rock-salt TiN in Fm-3m, +2.4% uniaxial strain along [001]
functional: MACE-MPA-0 (machine-learned potential)
total energy per atom referenced to zero strain: 7.977 meV per atom
axial stress under uniaxial loading (tensile positive): 10.70 GPa

Na3OCl in Pm-3m, No. 221, biaxially strained by +1.5% in the (001) plane
functional: PET-MAD-S 1.6 (machine-learned potential)
total energy per atom referenced to zero strain: 2.044 meV per atom
mean in-plane stress (negative in compression): 1.201 GPa

LiF in Fm-3m, No. 225, biaxially strained by -0.5% in the (111) plane
functional: SCAN
total energy per atom referenced to zero strain: 0.368 meV per atom
mean in-plane stress (negative in compression): -0.981 GPa

trigonal Mg3Sb2, biaxially strained by +1.5% in the (0001) plane
functional: r²SCAN
total energy per atom referenced to zero strain: 3.896 meV per atom
mean in-plane stress (negative in compression): 1.560 GPa

CdCl2-type CdBr2, biaxially strained by +1.2% in the (0001) plane
functional: rev-vdW-DF2
total energy per atom referenced to zero strain: 1.196 meV per atom
mean in-plane stress (negative in compression): 0.665 GPa

ordered Sn0.25Si0.75 in P3m1, No. 156, ε_biax = -2.4% in the (0001) plane, all other strains zero
functional: vdW-DF-cx
total energy per atom referenced to zero strain: 16.15 meV per atom
mean in-plane stress (negative in compression): -4.676 GPa

3C-Ag, biaxially strained by +0.75% in the (001) plane
functional: CHGNet 0.3.0 (machine-learned potential)
total energy per atom referenced to zero strain: 0.365 meV per atom
mean in-plane stress (negative in compression): 0.423 GPa

diamond-cubic Ge in Fd-3m, No. 227, biaxially strained by +1.5% in the (001) plane
functional: MACE-MPA-0 (machine-learned potential)
total energy per atom referenced to zero strain: 3.720 meV per atom
mean in-plane stress (negative in compression): 1.663 GPa

wurtzite ZnS in P63mc, +1.5% biaxial strain in the (0001) plane, other dimensions held
functional: PET-OMAD-S (machine-learned potential)
total energy per atom referenced to zero strain: 4.586 meV per atom
mean in-plane stress (negative in compression): 2.477 GPa

rhombohedral Al4C3 in R-3m, No. 166, +2.4% uniaxial deformation along [0001], cell otherwise fixed
functional: PET-MAD-S 1.6 (machine-learned potential)
total energy per atom referenced to zero strain: 6.943 meV per atom
axial stress under uniaxial loading (tensile positive): 7.806 GPa

rock-salt PbSe in Fm-3m, -0.5% biaxial strain in the (111) plane
functional: PBEsol
total energy per atom referenced to zero strain: 0.373 meV per atom
mean in-plane stress (negative in compression): -0.347 GPa

Al in Fm-3m, No. 225, biaxially strained by -0.75% in the (001) plane
functional: r²SCAN
remark: doubtful: the k-mesh, or the interpolation on it, may be too coarse
total energy per atom referenced to zero strain: 1.220 meV per atom
mean in-plane stress (negative in compression): -1.658 GPa

InGaN2 in R-3m, +3% uniaxial strain along [0001], other dimensions held
functional: PBEsol
total energy per atom referenced to zero strain: 11.69 meV per atom
axial stress under uniaxial loading (tensile positive): 11.96 GPa

zinc-blende InP in F-43m, +0.75% biaxial strain in the (111) plane
functional: GFN1-xTB (tight binding)
total energy per atom referenced to zero strain: 1.122 meV per atom
mean in-plane stress (negative in compression): 0.896 GPa

rock salt MgS, +2% axial strain in the [001] direction
functional: revPBE+D3(BJ)
total energy per atom referenced to zero strain: 3.162 meV per atom
axial stress under uniaxial loading (tensile positive): 3.019 GPa

rock-salt TiC in Fm-3m, +2.4% biaxial strain in the (001) plane
functional: MACE-MPA-0 (machine-learned potential)
total energy per atom referenced to zero strain: 22.35 meV per atom
mean in-plane stress (negative in compression): 13.76 GPa